Computed values

crystal  system  method  remark  result
Si(001)-(2×1):H surface (termination intact outside the sites involved)  band of the wag of BH2 bonded to two Si (one mode per cell) at the reacting site after the step B2H6(g) → BH3* + BH3(g) (at the two atoms of one dimer (bare Si and bare Si)), 2.4 nm² surface cell  rev-vdW-DF2  the product may have lower forms  harmonic wavenumber 730 cm-1
(101)-oriented alpha-cristobalite SiO₂ with 4.9 Q3 Si-OH surface sites per nm²  band of the C-C stretch of CH bonded to two C and Hf (the higher in wavenumber of 2 such; 2 modes per cell) at the reacting site before the step O-Hf(C5H5)(NMe2)2* → O-HfH(C5H5)(NMe2)* + MeN=CH2 (earlier: HfCp(NMe2)3 binds at O-H and loses NMe2 as HNMe2), 1.6 nm² surface cell  rev-vdW-DF2  such values missed their lab check in r2SCAN+rVV10  harmonic wavenumber (intensity-weighted mean) 1364 cm-1